| compound | space group | functional | theoretical energy band gap [eV] |
|---|---|---|---|
| Zr2TaSe4Te2 | C2/m | HSE06 | 0.00 |